| crystal | system | functional | remark | Al 2p3/2 binding energy shift relative to the substrate peak [eV] | initial-state contribution to the Al 2p3/2 core-level shift relative to the substrate peak [eV] | screening component of the substrate-referenced aluminum 2p3/2 binding-energy shift [eV] |
|---|---|---|---|---|---|---|
| non-crystalline Al2O3 carrying 7.2 fluorine atoms per nm² of surface | surface Al atom (bonded to 4 O, and to Cl of the adsorbate; 3.1 Å below the adsorbate-free surface's top heavy atom) beside reacted HfCl4 (split into Cl3Hf (on F and O) and Cl (on Al)), coverage 0.90 × 10¹⁴ cm⁻² | r2SCAN ΔSCF on r2SCAN+rVV10 geometries | its lab check passed, but had no case like this; one small patch, and a learned potential made the glass; the surface is metastable, as it has a lower form; other products may be lower | -0.32 | -0.28 | -0.04 |